Computed values

According to r2SCAN, CaYMg2 (#123) has a volume-normalized absorption cross section of a small nanosphere in water (400–700 nm) of 25 μm²/μm³ and a volume-normalized absorption cross section of a small nanosphere in water (700–1350 nm) of 8.1 μm²/μm³. At the r2SCAN level, NiGeSe (#14) shows a volume-normalized absorption cross section of a small nanosphere in water (400–700 nm) of 9.8 μm²/μm³ and a volume-normalized absorption cross section of a small nanosphere in water (700–1350 nm) of 2.5 μm²/μm³. According to r2SCAN, Sc4BiP2 (#63) has a volume-normalized absorption cross section of a small nanosphere in water (400–700 nm) of 12 μm²/μm³ and a volume-normalized absorption cross section of a small nanosphere in water (700–1350 nm) of 7.8 μm²/μm³. At the r2SCAN level, LaNiAsO (#129) shows a volume-normalized absorption cross section of a small nanosphere in water (400–700 nm) of 16 μm²/μm³ and a volume-normalized absorption cross section of a small nanosphere in water (700–1350 nm) of 11 μm²/μm³. At the r2SCAN level, CrNi6Ir (#139) shows a volume-normalized absorption cross section of a small nanosphere in water (400–700 nm) of 10 μm²/μm³ and a volume-normalized absorption cross section of a small nanosphere in water (700–1350 nm) of 3.0 μm²/μm³. At the r2SCAN level, Ba4Zn3Ga (#25) shows a volume-normalized absorption cross section of a small nanosphere in water (400–700 nm) of 25 μm²/μm³ and a volume-normalized absorption cross section of a small nanosphere in water (700–1350 nm) of 5.9 μm²/μm³. According to r2SCAN, BaRh2GaGe (#107) has a volume-normalized absorption cross section of a small nanosphere in water (400–700 nm) of 18 μm²/μm³ and a volume-normalized absorption cross section of a small nanosphere in water (700–1350 nm) of 6.9 μm²/μm³. According to r2SCAN, Ba2Rh2In (#71) has a volume-normalized absorption cross section of a small nanosphere in water (400–700 nm) of 16 μm²/μm³ and a volume-normalized absorption cross section of a small nanosphere in water (700–1350 nm) of 6.0 μm²/μm³. According to r2SCAN, Ba2MgAu3Zn4 (#115) has a volume-normalized absorption cross section of a small nanosphere in water (400–700 nm) of 24 μm²/μm³ and a volume-normalized absorption cross section of a small nanosphere in water (700–1350 nm) of 4.9 μm²/μm³. According to r2SCAN, Sc4Ru2PdSn (#166) has a volume-normalized absorption cross section of a small nanosphere in water (400–700 nm) of 16 μm²/μm³ and a volume-normalized absorption cross section of a small nanosphere in water (700–1350 nm) of 7.7 μm²/μm³. At the r2SCAN level, LaPd2Zn2 (#12) shows a volume-normalized absorption cross section of a small nanosphere in water (400–700 nm) of 23 μm²/μm³ and a volume-normalized absorption cross section of a small nanosphere in water (700–1350 nm) of 5.1 μm²/μm³. At the r2SCAN level, ordered Hf0.5Ti0.5Si (#31) shows a volume-normalized absorption cross section of a small nanosphere in water (400–700 nm) of 15 μm²/μm³ and a volume-normalized absorption cross section of a small nanosphere in water (700–1350 nm) of 4.9 μm²/μm³. According to r2SCAN, Nb5Ga2Ge (#140) has a volume-normalized absorption cross section of a small nanosphere in water (400–700 nm) of 12 μm²/μm³ and a volume-normalized absorption cross section of a small nanosphere in water (700–1350 nm) of 4.7 μm²/μm³. According to r2SCAN, Ba2SnGe3 (Fmmm) has a volume-normalized absorption cross section of a small nanosphere in water (400–700 nm) of 14 μm²/μm³ and a volume-normalized absorption cross section of a small nanosphere in water (700–1350 nm) of 11 μm²/μm³. According to r2SCAN, Sr2Sc2Sn2O (#139) has a volume-normalized absorption cross section of a small nanosphere in water (400–700 nm) of 15 μm²/μm³ and a volume-normalized absorption cross section of a small nanosphere in water (700–1350 nm) of 5.6 μm²/μm³. At the r2SCAN level, LaAgAs (P63/mmc) shows a volume-normalized absorption cross section of a small nanosphere in water (400–700 nm) of 13 μm²/μm³ and a volume-normalized absorption cross section of a small nanosphere in water (700–1350 nm) of 5.5 μm²/μm³.